Computed values

When CeFeGe3 in I4mm is calculated with r²SCAN, the density is 7.40 g/cm³, the energy above competing phases is 18 meV/atom, the cohesive energy is 4.48 eV/atom and the states at Fermi level is 0.50 per eV per atom. We ran GGA-PBE on MgPt6Cd in Fm-3m, cubic and found that its density is 16.91 g/cm³, its energy above competing phases is 17 meV/atom, its cohesive energy is 4.81 eV/atom and its states at Fermi level is 1.10 per eV per atom. We ran r²SCAN on Pr2Co2Si2I in P-4m2, tetragonal and found that its density is 5.98 g/cm³ and its states at Fermi level is 0.388 per eV per atom. When Sc2OsZn in Fm-3m, cubic is calculated with r²SCAN+rVV10, the density is 8.43 g/cm³, the cohesive energy is 5.14 eV/atom and the states at Fermi level is 0.45 per eV per atom. When BaGaGeH in P3m1 is calculated with r²SCAN+rVV10, the density is 5.57 g/cm³ and the cohesive energy is 3.55 eV/atom. We ran r²SCAN+rVV10 on rhombohedral perovskite BiAlO3 and found that its density is 8.58 g/cm³, its energy above competing phases is 30 meV/atom and its cohesive energy is 5.31 eV/atom. In the lab, it shows a density of 8.201 g/cm³ (perovskite, from unit-cell volume). When Hg3MoO6 in C2, monoclinic is calculated with r²SCAN+rVV10, the density is 8.67 g/cm³ and the cohesive energy is 3.61 eV/atom. When HfSi2 (hafnium disilicide) in Pmmn, orthorhombic is calculated with r²SCAN, the density is 7.97 g/cm³, the energy above competing phases is 46 meV/atom, the cohesive energy is 5.76 eV/atom and the states at Fermi level is 0.26 per eV per atom. Experimentally, HfSi2 (orthorhombic, Cmcm) has a density of 8.03 g/cm³ (theoretical (X-ray) density). We ran r²SCAN on ThAs3N in P2_1/m, monoclinic and found that its density is 7.08 g/cm³, its energy above competing phases is 87 meV/atom, its cohesive energy is 4.71 eV/atom and its states at Fermi level is 0.05 per eV per atom. We ran r²SCAN on SmPt2B2C in I4mm, tetragonal and found that its density is 11.91 g/cm³, its energy above competing phases is 508 meV/atom and its states at Fermi level is 0.42 per eV per atom. We ran r²SCAN on cubic perovskite cesium magnesium fluoride and found that its density is 4.82 g/cm³, its energy above competing phases is 48 meV/atom and its cohesive energy is 4.46 eV/atom. We ran r²SCAN on ReAlSi in P4/nmm and found that its density is 9.89 g/cm³, its energy above competing phases is -126 meV/atom and its cohesive energy is 5.79 eV/atom. When Rh3Te4 in C2/m, monoclinic is calculated with r²SCAN, the density is 8.75 g/cm³, the energy above competing phases is -1 meV/atom, the cohesive energy is 4.06 eV/atom and the states at Fermi level is 0.41 per eV per atom. We ran BEEF-vdW on TiCoGa4Ge in P4/mmm, tetragonal and found that its density is 6.81 g/cm³ and its states at Fermi level is 0.45 per eV per atom. When PtSc3TeI2 in R3m, rhombohedral is calculated with r²SCAN+rVV10, the density is 6.22 g/cm³, the energy above competing phases is 85 meV/atom, the cohesive energy is 4.68 eV/atom and the states at Fermi level is 0.68 per eV per atom. We ran r²SCAN+rVV10 on Th(HPO3)2 in P-3m1, trigonal and found that its density is 4.22 g/cm³, its energy above competing phases is 14 meV/atom and its cohesive energy is 5.64 eV/atom.